## chlorine substituting for oxygen in amorphous InGaZnO$_4$ with a low density of 5.53 g/cm³
DD-PBE0 results
remark: a learned potential made the glass; not checked against measurements; some of its traps are shallow in r2SCAN, and may ionise in a larger cell
standard deviation over sites of the transition level (+1/-1): 0.11 eV

## substitutional Cl at the O site in a-InGaZnO with In:Ga:Zn = 10:1:1
HSE06 results
remark: a learned potential made the glass; not checked against measurements; some sites trap no further electrons; some of its traps are shallow in r2SCAN, and may ionise in a larger cell
standard deviation over sites of the transition level (+1/-1): 0.46 eV

## N on O's site in amorphous In-Zn oxide (In:Zn = 2:1)
HSE06 (relaxed in HSE06) results
remark: a learned potential made the glass; not checked against measurements, and a related check on crystals missed
standard deviation over sites of the transition level (+1/-1): 0.26 eV
standard deviation over sites of the transition level (+1/0): 0.47 eV
standard deviation over sites of the transition level (0/-1): 0.28 eV
standard deviation over sites of the transition level above valence band (+1/-1): 0.25 eV
standard deviation over sites of the transition level above valence band (+1/0): 0.46 eV
standard deviation over sites of the transition level above valence band (0/-1): 0.28 eV

## O vacancy that has trapped two H in amorphous In–Ga oxide of composition In:Ga = 1:5
HISS results
remark: a learned potential made the glass; not checked against measurements
standard deviation over sites of the transition level (+2/0): 0.22 eV
standard deviation over sites of the transition level (+2/0, after any downhill hop at each charge): 0.24 eV

## V_O+2H complex in a-InGaZnO (In:Ga:Zn = 1:3:6)
DD-PBE0 results
remark: a learned potential made the glass; not checked against measurements
standard deviation over sites of the transition level (+2/0): 0.17 eV
standard deviation over sites of the transition level (+2/0, after any downhill hop at each charge): 0.15 eV

## O-vacancy defect in an a-In-Zn-O film composition of In:Zn = 1:3 (atomic)
HSE06 results
remark: a learned potential made the glass; not checked against measurements; the RPA puts such levels lower in energy; leaves out sites that trap nothing; some of its traps are shallow in r2SCAN, and may ionise in a larger cell
standard deviation over sites of the transition level (+2/0): 0.30 eV
standard deviation over sites of the transition level (+2/0, after any downhill hop at each charge): 0.28 eV
standard deviation over sites of the transition level (+2/0, with both charges kept at one site): 0.22 eV

## interstitial H in amorphous In-Ga-O with an In/Ga atomic ratio of 1/2
DD-PBE0 results
remark: a learned potential made the glass; not checked against measurements; some of its traps are shallow in r2SCAN, and may ionise in a larger cell
standard deviation over sites of the transition level (+1/-1): 0.22 eV
standard deviation over sites of the transition level (+1/-1, after any downhill hop at each charge): 0.22 eV

## interstitial O in amorphous In-Zn-O with an In/Zn atomic ratio of 1/5
DD-PBE0 results
remark: a learned potential made the glass; not checked against measurements, and a related check on crystals missed
standard deviation over sites of the transition level (0/-2): 0.23 eV
standard deviation over sites of the transition level above valence band (0/-2): 0.18 eV

## one F atom replacing one O atom in amorphous In-Zn oxide (In:Zn atomic ratio 5:1)
HSE06 results
remark: a learned potential made the glass; not checked against measurements; some sites trap no further electrons; some of its traps are shallow in r2SCAN, and may ionise in a larger cell
standard deviation over sites of the transition level (+1/-1): 0.34 eV

## O interstitial in amorphous In-Ga-Zn-O (In:Ga:Zn = 5:1:3)
HSE06 (relaxed in HSE06) results
remark: a learned potential made the glass; not checked against measurements, and a related check on crystals missed
standard deviation over sites of the transition level (0/-2): 0.13 eV
standard deviation over sites of the transition level (0/-1): 0.19 eV
standard deviation over sites of the transition level (-1/-2): 0.24 eV
standard deviation over sites of the transition level above valence band (0/-2): 0.16 eV
standard deviation over sites of the transition level above valence band (0/-1): 0.22 eV
standard deviation over sites of the transition level above valence band (-1/-2): 0.25 eV

## O vacancy filled by one H in amorphous In-Sn-Zn oxide, In:Sn:Zn atomic ratio 3:1:2
HSE06 (relaxed in HSE06) results
remark: a learned potential made the glass; not checked against measurements; the RPA puts such levels lower in energy; some of its traps are shallow in r2SCAN, and may ionise in a larger cell
standard deviation over sites of the transition level (+1/-1): 0.36 eV
standard deviation over sites of the transition level (+1/-1, after any downhill hop at each charge): 0.33 eV

## O interstitial in amorphous In-Ga-Zn-O (In:Ga:Zn = 2:1:3)
DD-PBE0 results
remark: a learned potential made the glass; not checked against measurements, and a related check on crystals missed
standard deviation over sites of the transition level (0/-2): 0.29 eV
standard deviation over sites of the transition level above valence band (0/-2): 0.26 eV

## substitutional N at the O site in a-InGaZnO with In:Ga:Zn = 2:2:1
r2SCAN results
remark: a learned potential made the glass; not checked against measurements, and a related check on crystals missed
standard deviation over sites of the transition level (+1/-1): 0.19 eV
standard deviation over sites of the transition level above valence band (+1/-1): 0.21 eV

## interstitial H in amorphous In-Ga-Zn oxide (In:Ga:Zn = 1:1:2)
HSE06 results
remark: a learned potential made the glass; not checked against measurements; the RPA puts such levels lower in energy; some of its traps are shallow in r2SCAN, and may ionise in a larger cell
standard deviation over sites of the transition level (+1/-1): 0.23 eV
standard deviation over sites of the transition level (+1/-1, after any downhill hop at each charge): 0.23 eV

## O vacancy holding one H in amorphous In-Ga oxide (In:Ga = 3:1)
HSE06 results
remark: a learned potential made the glass; not checked against measurements; the RPA puts such levels lower in energy; leaves out sites that trap nothing; some of its traps are shallow in r2SCAN, and may ionise in a larger cell
standard deviation over sites of the transition level (+1/-1): 0.34 eV
standard deviation over sites of the transition level (+1/-1, after any downhill hop at each charge): 0.37 eV

## O-vacancy defect in an a-In-Zn-O film composition of In:Zn = 1:1 (atomic)
HSE06 results
remark: a learned potential made the glass; not checked against measurements; the RPA puts such levels lower in energy; leaves out sites that trap nothing; some of its traps are shallow in r2SCAN, and may ionise in a larger cell
standard deviation over sites of the transition level (+2/0): 0.37 eV
standard deviation over sites of the transition level (+2/0, after any downhill hop at each charge): 0.31 eV
standard deviation over sites of the transition level (+2/0, with both charges kept at one site): 0.27 eV

## V_O+2H complex in a-InGaZnO (In:Ga:Zn = 5:1:6)
HSE06 results
remark: a learned potential made the glass; not checked against measurements; the RPA puts such levels lower in energy; some of its traps are shallow in r2SCAN, and may ionise in a larger cell
standard deviation over sites of the transition level (+2/0): 0.24 eV
standard deviation over sites of the transition level (+2/0, after any downhill hop at each charge): 0.29 eV

## O vacancy that has trapped two H in amorphous Ga–Zn oxide of composition Ga:Zn = 5:1
HSE06 (relaxed in HSE06) results
remark: a learned potential made the glass; not checked against measurements; the RPA puts such levels lower in energy
standard deviation over sites of the transition level (+2/0): 0.24 eV
standard deviation over sites of the transition level (+2/0, after any downhill hop at each charge): 0.31 eV

## O interstitial in amorphous In-Ga-Zn-O (In:Ga:Zn = 2:1:1)
HSE06 (relaxed in HSE06) results
remark: a learned potential made the glass; not checked against measurements, and a related check on crystals missed
standard deviation over sites of the transition level (0/-2): 0.21 eV
standard deviation over sites of the transition level (0/-1): 0.31 eV
standard deviation over sites of the transition level (-1/-2): 0.25 eV
standard deviation over sites of the transition level above valence band (0/-2): 0.20 eV
standard deviation over sites of the transition level above valence band (0/-1): 0.30 eV
standard deviation over sites of the transition level above valence band (-1/-2): 0.25 eV

## substitutional N at the O site in a-InGaZnO with In:Ga:Zn = 2:1:2
HSE06 (relaxed in HSE06) results
remark: a learned potential made the glass; not checked against measurements, and a related check on crystals missed
standard deviation over sites of the transition level (+1/-1): 0.25 eV
standard deviation over sites of the transition level (0/-1): 0.35 eV
standard deviation over sites of the transition level above valence band (+1/-1): 0.28 eV
standard deviation over sites of the transition level above valence band (0/-1): 0.37 eV

## O interstitial in amorphous In-Ga-Zn-O (In:Ga:Zn = 1:2:1)
HISS results
remark: a learned potential made the glass; not checked against measurements, and a related check on crystals missed
standard deviation over sites of the transition level (0/-2): 0.24 eV
standard deviation over sites of the transition level above valence band (0/-2): 0.30 eV

## interstitial H in amorphous In-Ga-O with an In/Ga atomic ratio of 2/1
r2SCAN results
remark: a learned potential made the glass; not checked against measurements; the RPA puts such levels lower in energy; some of its traps are shallow in r2SCAN, and may ionise in a larger cell
standard deviation over sites of the transition level (+1/-1): 0.22 eV
standard deviation over sites of the transition level (+1/-1, after any downhill hop at each charge): 0.21 eV

## interstitial H in amorphous Ga-Zn-O with an Ga/Zn atomic ratio of 1/1
r2SCAN results
remark: a learned potential made the glass; not checked against measurements; the RPA puts such levels lower in energy; some of its traps are shallow in r2SCAN, and may ionise in a larger cell
standard deviation over sites of the transition level (+1/-1): 0.13 eV
standard deviation over sites of the transition level (+1/-1, after any downhill hop at each charge): 0.13 eV

## oxygen vacancy (V_O) in amorphous indium gallium zinc oxide with In:Ga:Zn = 3:1:1
HSE06 results
remark: a learned potential made the glass; not checked against measurements; the RPA puts such levels lower in energy; leaves out sites that trap nothing; some of its traps are shallow in r2SCAN, and may ionise in a larger cell
standard deviation over sites of the transition level (+2/0): 0.33 eV
standard deviation over sites of the transition level (+2/0, after any downhill hop at each charge): 0.30 eV
standard deviation over sites of the transition level (+2/0, with both charges kept at one site): 0.34 eV

## F on O's site in amorphous In-Ga-Zn oxide (In:Ga:Zn = 2:3:1)
HSE06 (relaxed in HSE06) results
remark: a learned potential made the glass; not checked against measurements; some of its traps are shallow in r2SCAN, and may ionise in a larger cell
standard deviation over sites of the transition level (+1/-1): 0.40 eV

## O vacancy that has trapped two H in amorphous In–Zn oxide of composition In:Zn = 1:2
HISS results
remark: a learned potential made the glass; not checked against measurements
standard deviation over sites of the transition level (+2/0): 0.22 eV
standard deviation over sites of the transition level (+2/0, after any downhill hop at each charge): 0.23 eV

## oxygen vacancy (V_O) in amorphous indium gallium zinc oxide with In:Ga:Zn = 1:4:1
HSE06 (relaxed in HSE06) results
remark: a learned potential made the glass; not checked against measurements; the RPA puts such levels lower in energy; some of its traps are shallow in r2SCAN, and may ionise in a larger cell
standard deviation over sites of the transition level (+2/0): 0.36 eV
standard deviation over sites of the transition level (+2/0, after any downhill hop at each charge): 0.35 eV
standard deviation over sites of the transition level (+2/0, with both charges kept at one site): 0.36 eV

## oxygen vacancy (V_O) in amorphous indium gallium zinc oxide with In:Ga:Zn = 4:2:3
r2SCAN results
remark: a learned potential made the glass; not checked against measurements; the RPA puts such levels lower in energy; leaves out sites that trap nothing; some of its traps are shallow in r2SCAN, and may ionise in a larger cell
standard deviation over sites of the transition level (+2/0): 0.36 eV
standard deviation over sites of the transition level (+2/0, after any downhill hop at each charge): 0.29 eV
standard deviation over sites of the transition level (+2/0, with both charges kept at one site): 0.25 eV

## one F atom replacing one O atom in amorphous Ga-Zn oxide (Ga:Zn atomic ratio 1:5)
HSE06 (relaxed in HSE06) results
remark: a learned potential made the glass; not checked against measurements; some of its traps are shallow in r2SCAN, and may ionise in a larger cell
standard deviation over sites of the transition level (+1/-1): 0.26 eV

## N on O's site in amorphous In-Ga-Zn oxide (In:Ga:Zn = 4:1:1)
HSE06 results
remark: a learned potential made the glass; not checked against measurements, and a related check on crystals missed
standard deviation over sites of the transition level (+1/-1): 0.24 eV
standard deviation over sites of the transition level above valence band (+1/-1): 0.26 eV

## Cl on O's site in amorphous In-Ga oxide (In:Ga = 1:1)
HISS results
remark: a learned potential made the glass; not checked against measurements; some of its traps are shallow in r2SCAN, and may ionise in a larger cell
standard deviation over sites of the transition level (+1/-1): 0.43 eV

## O-vacancy defect in an a-Ga-Zn-O film composition of Ga:Zn = 1:2 (atomic)
HSE06 results
remark: a learned potential made the glass; not checked against measurements; the RPA puts such levels lower in energy
standard deviation over sites of the transition level (+2/0): 0.25 eV
standard deviation over sites of the transition level (+2/0, after any downhill hop at each charge): 0.23 eV
standard deviation over sites of the transition level (+2/0, with both charges kept at one site): 0.23 eV